Simulation summary

An O atom (bonded to 3 In and 1 Ga; 3.10 Å from the defect) at an O vacancy holding one H (charge +1; as H on metal; the missing O was bonded to 1 In, 1 Ga and 1 Zn; nearest metals Zn at 1.9 Å, In at 2.2 Å, Zn at 2.7 Å, Ga at 2.9 Å and In at 3.2 Å) in low-density non-crystalline InGaZnO4 (mass density 5.24 g/cm³) was studied in r²SCAN (remark: not checked against measurements; a learned potential made the glass; without the cell's charged background, about 0.2 eV higher per unit of positive charge; with the core hole its sign may differ), where its O 1s BE shift (initial state only) vs. mean O BE of the defect-free film equals 0.46 eV and its initial-state ΔBE(O 1s) vs. the same atom without the defect equals 0.11 eV.